LDA predicts that Pb substituting for Ge in MgAg2GeS4 in I-4 (1 in 5) (remark: doubtful: it includes the strain energy of another functional's geometry) has a substitution energy of 1.10 eV.